| formula | space group | system | theory | remark | volume change (at 1% tensile strain) [%] | volume change (at 2.5% tensile strain) [%] | volume change (at 5% tensile strain) [%] | volume change (at 7.5% tensile strain) [%] | volume change (at 8.8% tensile strain) [%] | volume change (at 10% tensile strain) [%] |
|---|---|---|---|---|---|---|---|---|---|---|
| Ru (elemental ruthenium) | P63/mmc, no. 194 | ordered alloy with Ge on 1 of 16 Ru sites, P-6m2 Ru15Ge cell, zero net charge, [0001] tensile loading, transverse and shear stresses relaxed | r2SCAN | run without spin, though a magnetic state lies lower at the highest stress | 0.5 | 1.3 | 2.7 | 4.2 | 4.9 | 5.7 |